| Compound | Case | Functional | Remark | Result |
|---|---|---|---|---|
| amorphous InGaO_x (In/Ga = 1/2) | O atom (neighbours In at 2.15 Å (which has 6 O), In at 2.17 Å (6 O), In at 2.18 Å (5 O); 3.96 Å from the defect) at an O vacancy holding one H (charge 0; as H on metal; the missing O was bonded to 2 In and 1 Ga; nearest metals Ga at 1.6 Å, In at 2.2 Å, In at 2.7 Å, Ga at 3.1 Å and Ga at 3.4 Å) | r2SCAN | a learned potential made the glass; this form is never the stable one in HSE06 | net s spin on the atom (in its PAW sphere) 0.012 electrons; net p spin on the atom (in its PAW sphere) 0.058 electrons |
| the gas-phase reaction BiCl3 + HF → BiFCl2 + HCl | - | CCSD(T)//PBE0-D3(BJ) | not checked against measurements | reaction enthalpy at 298 K 33.5 kJ/mol |
| paired Y_Al and O_N substituents at the 180° DW on (10-10) in wz-AlN | inversion domain boundary of zigzag IDB* type, charge state +1, defect occupying (0.333, 0.667, 0) and (-0.333, 0.333, 0) in paraelectric-cell coordinates, wall area per defect 93 Å², wall advancing as a flat plane | PBEsol on r2SCAN+rVV10 geometries | not checked against measurements | barrier for the same area of wall without the defect 2.868 eV |
| amorphous SiO2 with 4.1 OH per nm² | etch step (*O)3Si(OH) + HF(g) → (*O)2SiF(OH) + *OH (HF breaking the Si-O back bond), at a site where one Si atom starts bonded to O at 1.60, O at 1.63, O at 1.64, O at 1.64 Å, 1.45 nm² cell | r2SCAN+rVV10 | this method missed its lab check on barriers; a higher saddle may lie on the way; one patch of a glass that a learned potential made; one site of one small amorphous model; the surface is metastable, as it has a lower form | activation barrier (from the adsorbed state) 1.29 eV; transition-state energy (relative to the separated reactants) 0.63 eV; reverse barrier 1.81 eV |
| clean TiN (100) facet | reaction Mo(cht)(CO)3 → Mo(cht)(CO)2* + CO* (Mo(cht)(CO)3 = tricarbonyl(cycloheptatriene)molybdenum) at a full inhibitor layer of butylphosphonic acid (bound by BuPO3H2 → PC4H10O3* + ½ H2; 5.6 per nm²), less one molecule per cell,, 1.78 nm² surface unit cell | r2SCAN+rVV10 | not checked against measurements; a surface atom is drawn up, over an unknown barrier; from a constrained structure, not a true saddle | transition-state energy (relative to the separated reactants) 7.68 eV; shift of the transition-state energy by the inhibitor (inhibited less uninhibited surface, each at its best site) 8.74 eV |
| β-Si3N4(0001) with 6.0 NH2 and 6.0 NH per nm² | surface N atom (bonded to H and Si, and to 2 B of the adsorbate; donating an H bond to N; level with the adsorbate-free surface's top heavy atom) beside the adsorbed product of the step N-H* + B2H6 → N-B2H5* + H2, coverage 0.67 per nm² | r2SCAN+rVV10 | the product may have lower forms | bond length N-H 1.03 Å; bond length N-Si 1.78 Å; shortest bond length N-B (to the adsorbate) 1.54 Å; longest bond length N-B (to the adsorbate) 1.55 Å; hydrogen-bond length from H to its acceptor (donated to N) 1.84 Å |
| substitutional Mn at a lattice site 4.6 Å below the stepped Ir(211) surface | - | r2SCAN+rVV10 on rescaled rev-vdW-DF2 geometries | the same calculation in rev-vdW-DF2 missed its lab check on pure metals | substitution energy (Mn taken from a free Mn atom, Ir returned to solid Ir) -4.28 eV |
| Mg-substituted polar orthorhombic Hf0.5Zr0.5O2 with Mg on 3.12% of cation sites and 1.56% of the O sites vacant to compensate it | (111)-oriented film at 0% epitaxial strain, biaxial, one Zr16Hf15MgO63 special quasirandom structure, uniform switching in which polar layers become spacers and vice versa | r2SCAN | the same calculation in r2SCAN+rVV10 missed its lab check; real films switch at far lower fields | intrinsic coercive field from the path's steepest slope (forward) 11.4 MV/cm; intrinsic coercive field from the path's steepest slope (backward) 10.2 MV/cm |
| magnesium- and niobium-codoped wurtzite GaN, with 8.33% and 4.17% of cation sites occupied, respectively | zero pressure, single Ga42Mg4Nb2N48 SQS realization, uniform (no nucleation or domain walls) switching through the layered hexagonal structure | HSE06 on r2SCAN+rVV10 geometries | - | computed band gap (at the transition state) 2.65 eV |
| the aqueous cleavage of the Si-O bond of Si(OH)F2-OSiH3 (a cluster model of SiO2) by two HF | 3 further explicit waters, etchant at 1 mol/L, its parts already together, associative path | r2SCAN-D4/SMD//B3LYP-D4 | this method missed its lab check; the change with temperature is unreliable | log10 of the Eyring rate per bond in s⁻¹ (80 °C, 1 mol/L of preassociated etchant) 6.8 |
| initially unpassivated, dimerized germanium (100) in the buckled p(2×2) structure, after taking up 3.1 HF per nm² by adsorption | reaction HF(g) → HF(surface, split or whole), surface unit cell of 1.28 nm² | HSE06//r2SCAN+rVV10 | r2SCAN+rVV10 missed its lab check on metals | mean reaction energy (from zero up to this coverage) -1.47 eV; mean reaction energy (from 1.6 per nm² up to this coverage) -1.49 eV |
| reaction Ti(N(CH3)2)3(Cp)* → Ti(cyclo[CCHCHCHCH])(N(CH3)2)3* + H* on Si-terminated TiSi(210) (axes b < c < a) | - | harmonic transition-state theory on RPBE//rev-vdW-DF2 | the barrier may be too low, as DFT didn't follow the whole path | log10 of the backward rate constant in s⁻¹ (300 °C, per site at unit coverages) 2.1; log10 of the reaction probability per collision from the gas (300 °C) -21.7 |